{"formula": "amorphous Si36N22C28H54 (SiCN:H, [H] = 39 at.%)", "case": "reaction Si-C + H2S → Si-SH + H-C of one molecule with one Si-C bond, at one 1.92 Å bond picked for a low transition state, with the attacked Si bonded to 2 N and 2 C, and the leaving C to 1 H and 3 Si at angles of 93°, 102° and 146° to the bond", "xc": "PBE0-D3(BJ) on r2SCAN+rVV10 geometries", "remark": "the glass is a bond-switching model; a higher saddle may lie on the way", "calculated zone-centre energy gap of the cell at the reaction's saddle point [eV]": 4.28}